{"formula": "In vacancy in the interfacial region of pseudomorphic In0.5Ga0.5As on InP(001)", "case": "0.8 Å deep in InP from interface 1, site coordinated by 2 As and 2 P", "xc": "hybrid DFT (HSE06)", "remark": "one site in one model; one charge is only metastable; the defect moves or rebonds away from this site; not converged with the cell's size; this method missed its lab check; includes rebonding", "vertical charge transition level above the In0.5Ga0.5As VBM (charge 0 → +1) [eV]": 0.35, "reorganization energy in the final charge state, q = 0 → +1 [eV]": 0.46, "mass-weighted structural difference between the equilibrium geometries in charge states +1 and 0 [amu^½ Å]": 29.5}